First-principles data

K2NiF4-type Ca2GeO4 (I4/mmm, No. 139) (+1.5% (001) biaxial strain, out-of-plane dimension fixed) was studied in DFT (r2SCAN), where its hole effective mass m_h* harmonically averaged over directions equals 1.303 m₀, its energy relative to the unstrained structure equals 4.726 meV atom⁻¹ and its mean biaxial stress (tension positive) equals 4.668 GPa.
Within DFT (PBEsol), ScAgOSe (P4/nmm) (remark: doubtful) is found to have a hole effective mass m_h* harmonically averaged over directions of 0.538 m₀.
Within MS-B86bl, Ag2AlF6Na (Fm-3m, No. 225) (remark: doubtful) is found to have a hole effective mass m_h* harmonically averaged over directions of 3.552 m₀.
O2ClF (Cc) was studied in rev-vdW-DF2 (remark: doubtful), where its hole effective mass m_h* harmonically averaged over directions equals 4.316 m₀.
Within DFT (r2SCAN), CdGeSe4Zn (I-4, No. 82) ((001) plane strained biaxially by -3%) (remark: doubtful) is found to have a hole effective mass m_h* harmonically averaged over directions of 0.768 m₀.
C2H2N6O4 (P21/c, No. 14) (under 4 GPa pressure) was studied in rVV10 (remark: doubtful: two programs disagree under rVV10), where its hole effective mass m_h* harmonically averaged over directions equals 4.925 m₀.
Mg4SSe2Te (I-42m) was studied in DFT (PBEsol), where its hole effective mass m_h* harmonically averaged over directions equals 0.635 m₀.
C18H8N4O2 (C2/m, No. 12) (under 1 GPa pressure) was studied in DFT (r2SCAN), where its hole effective mass m_h* harmonically averaged over directions equals 1.768 m₀.
Within TASK, AlB3N4 (Amm2, No. 38) is found to have a hole effective mass m_h* harmonically averaged over directions of 1.189 m₀.
N4Na2TiW (I-4, No. 82) was studied in MS-PBEl (remark: doubtful), where its hole effective mass m_h* harmonically averaged over directions equals 2.127 m₀.
AgIO2Sr2 (R-3m, No. 166) (lattice parameters set to Sr2AgO2Br values) was studied in DFT (PBEsol), where its hole effective mass m_h* harmonically averaged over directions equals 0.646 m₀ and its median of the energy distribution of optical transitions equals 6.674 eV.
Within DFT-LDA, BaK2GeSSe3 (P1) (on the lattice of BaAg2GeSSe3) is found to have a hole effective mass m_h* harmonically averaged over directions of 0.982 m₀.
Within DFT (r2SCAN), F6NaTa (P42/mcm, No. 132) is found to have a hole effective mass m_h* harmonically averaged over directions of 4.543 m₀, a VRH shear modulus G of 6.03 GPa, a VRH Young's modulus of 17.01 GPa, a second-order elastic constant C11 of 56.08 GPa and a second-order elastic constant C12 of 23.65 GPa.
Within mTASK, S2SeSn5Te2 (I4mm, No. 107) is found to have a hole effective mass m_h* harmonically averaged over directions of 0.197 m₀ and a median of the energy distribution of optical transitions of 2.186 eV.
Within DFT (PBEsol), F6ScTl (R-3, No. 148) (lattice parameters set to InTlF6 values) (remark: doubtful) is found to have a hole effective mass m_h* harmonically averaged over directions of 5.927 m₀.
Within DFT (r2SCAN), ordered PbS0.2Te0.8 (R-3m, No. 166) is found to have a hole effective mass m_h* harmonically averaged over directions of 0.142 m₀.
Within DFT-LDA, C6H4BCl3N2Se (C2/m, No. 12) (remark: doubtful) is found to have a hole effective mass m_h* harmonically averaged over directions of 2.443 m₀.
Within rVV10, C2H4O2SSe (Pc) (-1% uniaxial strain along [010]) is found to have a hole effective mass m_h* harmonically averaged over directions of 1.544 m₀, an energy relative to the unstrained structure of 0.079 meV atom⁻¹ and a uniaxial normal stress (compression negative) of -0.231 GPa.
Al6BN8Y (P3m1, No. 156) was studied in DFT (PBEsol), where its hole effective mass m_h* harmonically averaged over directions equals 1.178 m₀.
Within DFT (PBEsol), Hg3Pb2S2Te3 (Cm, No. 8) is found to have a hole effective mass m_h* harmonically averaged over directions of 0.455 m₀.
BeCdHgSe3 (P3m1, No. 156) ((0001) plane strained biaxially by +0.5%) was studied in DFT (r2SCAN), where its hole effective mass m_h* harmonically averaged over directions equals 0.216 m₀, its energy relative to the unstrained structure equals 0.268 meV atom⁻¹ and its mean biaxial stress (tension positive) equals 0.418 GPa.
Within DFT (r2SCAN), vacancy-ordered double perovskite Br6Rb2Se (Fm-3m, No. 225) (-1.2% uniaxial strain parallel to [111]) (remark: doubtful) is found to have a hole effective mass m_h* harmonically averaged over directions of 1.109 m₀.
Within mTASK, H6Rb2Si (Fm-3m, No. 225) ((111) plane strained biaxially by -3%) is found to have a hole effective mass m_h* harmonically averaged over directions of 2.562 m₀.
BeMg5NiO8 (Immm, No. 71) was studied in TASK (remark: doubtful), where its hole effective mass m_h* harmonically averaged over directions equals 3.086 m₀.